We ran r2SCAN+rVV10 on the band of the O-H stretch of OH bonded to Si (the higher in wavenumber of 2 such; one mode per cell) at the reacting site after the step Y-O-H* + HfCl4 → Y-O-HfCl3* + HCl (earlier: YCp3 binds at O-H and loses Cp as CpH, then H2O replaces the grafted group's Cp with OH, releasing CpH (twice)) on alpha-cristobalite SiO2 (101) surface carrying 4.9 × 10¹⁴ single silanols/cm² (supercell cross-section 1.6 nm²) (remark: such values missed their lab check in r2SCAN+rVV10; one OH had gained or lost an atom beforehand, which the equation doesn't show; the product may have lower forms) and found that its harmonic normal-mode frequency is 3849 1/cm, its anharmonic frequency (Morse estimate) is 3665 1/cm and its harmonic wavenumber with deuterium substituted for hydrogen is 2803 1/cm.